DFT results

Within LDA, La2Ir2Si (C2/c) is found to have a shear modulus of 35 GPa and a Young's modulus of 96 GPa.

KSnSb (P63mc) was studied in r2SCAN+rVV10, where its shear modulus equals 16 GPa and its Young's modulus equals 40 GPa.

AgTaWO$_{6}$ (No. 146) was studied in r2SCAN+rVV10, where its shear modulus equals 31 GPa and its Young's modulus equals 86 GPa.

AlTaO4 (C2/m) was studied in r²SCAN, where its shear modulus equals 88 GPa and its Young's modulus equals 229 GPa.

Within r2SCAN+rVV10, RbInTe (No. 186) is found to have a shear modulus of 8 GPa and a Young's modulus of 20 GPa.

1T-palladium diselenide was studied in r²SCAN, where its shear modulus equals 24 GPa and its Young's modulus equals 61 GPa.

UTi$_{3}$Tc$_{4}$ (No. 47) was studied in r²SCAN, where its shear modulus equals 65 GPa and its Young's modulus equals 177 GPa.

Within r²SCAN, HfTiAl (No. 164) is found to have a shear modulus of 60 GPa and a Young's modulus of 152 GPa.